Simulation summary

compound & space group & case & method & remark & result \\
\hline
surface-fluorinated monoclinic HfO$_2$(001) bearing 7.6 bridging fluorine atoms per square nanometer & - & C atom (in C5HF6O2; bonded to 3 F and C; C-F 1.33 to 1.34 Å, C-C 1.54 Å) of reacted hexafluoroacetylacetone (enol) (split into C5HF6O2 (on Hf) and H (on O)), surface coverage 0.95 nm⁻² & r²SCAN+rVV10 & one of several forms of this termination; the surface is metastable, as it has a lower form; other products may be lower & height above the adsorbate-free surface's top heavy atom 3.0 Å \\
splitting of surface-bound SiHCl$_3$ into surface-bound SiHCl$_2$ and one chlorine adatom on the Si termination of C54-TiSi$_2$(111) precovered with CH$_3$CH(CH$_3$)O at an areal density of 4.4 nm⁻² & - & simulation cell of 1.36 nm² in the surface plane & harmonic transition-state theory on RPBE//rev-vdW-DF2 & the surface itself rearranges; the layer rearranges into a higher form than its reference, and a lower one may exist; an adsorbed state may be short-lived; the layer has a lower arrangement that the search missed; counts from the reactant's rearranged layer; the search may have missed a lower arrangement of the layer; the barrier may be too low, as DFT didn't follow the whole path; a lower path may have been missed & log10 of the backward rate constant in s⁻¹ (300 °C, per site at unit coverages) 10.0 \\
SiH$_2$CH$_3$* → CH$_3$* + SiH$_2$* step on the Ni/Si-terminated NiSi(010) slab (bulk axes ordered b < a < c) & - & - & harmonic transition-state theory on r²SCAN+rVV10//rev-vdW-DF2 & the same calculation in rev-vdW-DF2 missed its lab check on barriers & log10 of the backward rate constant in s⁻¹ (300 °C, per site at unit coverages) 0.7 \\
CH3Cl adsorbed on Hf/N-terminated HfN(100) & - & - & detailed balance with unit sticking on rev-vdW-DF2 & this method missed its lab check on binding energies & log10 of the desorption rate constant in s⁻¹ (200 °C) 9.3; log10 of the desorption rate constant in s⁻¹ (300 °C) 10.2; log10 of the desorption rate constant in s⁻¹ (400 °C) 10.8 \\
cubic yttria & - & Ni$_{\mathrm{Y}}$, charge 0, spin 1/2, on the Y site with 6 O at a mean 2.28 Å, about Ci symmetry, nucleus: O with 1 Ni at 2.00 Å and 3 Y at 2.34 to 2.35 Å, 2.0 Å from the atom with the most spin, mean of 2 alike & r²SCAN on HSE06 geometries & in a test radical the isotropic part was over 25% off the all-electron value & isotropic ¹⁷O hyperfine coupling a -3.02 MHz; axial ¹⁷O hyperfine coupling b (A∥ = a + 2b) 5.68 MHz \\
cadmium telluride & - & Ag$_{\mathrm{Cd}}$, net spin moment: 1 μB for charge 0, 0 μB for charge -1 & HISS & from an extrapolated curve; such values missed their lab check & relaxation energy (charge 0, from the geometry of charge -1) 0.08 eV; Huang Rhys factor (charge 0, from the geometry of charge -1) 7.3 \\
CHCHNH(ads) on NiAl(100) with Al termination & - & - & r²SCAN+rVV10//rev-vdW-DF2 & the same calculation in rev-vdW-DF2 missed its lab check & formation energy (against CH4(g), NH3(g) and H2(g)) 0.80 eV \\
4H-SiC & P63mc & S on C's site next to S on C's site, 4H polytype, charge +1, spin 1/2, on the hexagonal site of C and the quasi-cubic site of C, about Cs symmetry & r²SCAN on HSE06 geometries & - & net spin on all the C atoms 0.30 electrons; net spin on all the S atoms 0.02 electrons; net spin on all the Si atoms 0.68 electrons \\
gaseous Zr(OEt) & - & name: ethoxozirconium & binary-encounter-Bethe (BEB) theory on G0W0 levels//ωB97X-D3(BJ) & not checked against measurements & total electron-impact ionization cross section at 50 eV 14.5 Å²; total electron-impact ionization cross section at 70 eV 14.6 Å²; total electron-impact ionization cross section at 100 eV 13.8 Å²; total electron-impact ionization cross section at 200 eV 10.6 Å²; total electron-impact ionization cross section at 500 eV 6.14 Å²; total electron-impact ionization cross section at 1000 eV 3.70 Å² \\
A-type lanthana & - & Si$_{\mathrm{La}}$–Y$_{\mathrm{La}}$, charge +1, C1 but nearly Cs symmetry, local vibrational mode: the 2nd highest of 4 & PBEsol at r²SCAN's lattice & its lab check passed, but had no case like this & harmonic wavenumber 815 cm-1 \\
clean Pt(111) & - & reaction GaMe3 → GaMe2* + Me* (dissociative adsorption), 1.07 nm² slab cell & rev-vdW-DF2//r²SCAN+rVV10 & not checked against measurements; its electronic state is in doubt & reaction energy (from the separated reactants to the product) -2.30 eV \\
single cobalt adatom on Ta(110) whose surface layer is a quarter Cu & - & - & transition-state theory on r²SCAN+rVV10 & not checked against measurements; the adatom is metastable, as it's lower once it enters or rearranges the surface; functionals disagree on its spin; the added element's arrangement is assumed; the prefactor is assumed, and may be tenfold off & rate per path of exchange with a surface atom (25 °C) 92 s⁻¹; rate per path of exchange with a surface atom (100 °C) 13000 s⁻¹; rate per path of exchange with a surface atom (250 °C) 3.8e+06 s⁻¹; rate per path of exchange with a surface atom (400 °C) 8.9e+07 s⁻¹ \\